Calculated properties

r²SCAN+U run on orthorhombic Li2Fe2Mo3O12 (Pbcn, No. 60) finished: mass density = 3.50 g/cm3, formation energy ΔEcp relative to the most competing phases = 24 meV per atom; vs lab value: Li2Fe2Mo3O12 (Pnma): density 4.19 g/cm³ (single crystal, X-ray density, X-ray diffraction)
r²SCAN run on hexagonal ErPt2Ga (10-12) surface (P63/mmc, No. 194) finished: work function φ = 4.00 eV
r²SCAN run on monoclinic Li2PbO3 (C2/c, No. 15) finished: calculated minimum direct energy gap = 1.69 eV
r²SCAN+rVV10 run on hexagonal Sr4CuSbTe3 (P63/mmc, No. 194) finished: calculated E_gap = 0.76 eV